Computed values

1. polar orthorhombic (Pca21) ZrO2 with Lu on 12.5% of the cation sites and compensating vacancies on 3.12% of the O sites, stress-free, one quasi-random Zr28Lu4O62 cell, uniform polarization reversal through the tetragonal structure: r²SCAN+rVV10 (remark: not checked against measurements; the path passes a structure below both polar states) activation barrier for ferroelectric switching 9.5 meV per formula unit
2. methylated a-SiO2 slab modeling SiOCH, bearing 2.8 Si-CH3 groups and 1.4 OH groups per nm², reaction OH* + ethanedithiol → C2H5S2* + H2O (ethanedithiol = 1,2-ethanedithiol), 10 Pa gas pressure, 1.45 nm² cell: transition-state theory on HSE06-D3(BJ)//r²SCAN+rVV10 (remark: r2SCAN+rVV10 missed its lab check on sticking probabilities; a lower path may exist; one patch of a glass that a learned potential made; the slab may have a lower form; with estimated vibrations) Arrhenius activation energy for reaction from the adsorbed state (250 °C) 1.76 eV, lg(k/s⁻¹) for the reaction starting from the adsorbed state, 250 °C -5.2, log10 of the reverse rate constant in s⁻¹ at 250 °C 3.6, log10 of the probability of reaction per gas-surface collision at 250 °C -13.6